First-principles data

- In₄NPAs₂ in Pm, no. 6, Pm-ordered, unlike-pair fraction 46%: WC (remark: doubtful: it includes the strain energy of another functional's geometry) ΔE relative to the Pm ordered structure (62% unlike pairs) 19.67 meV atom⁻¹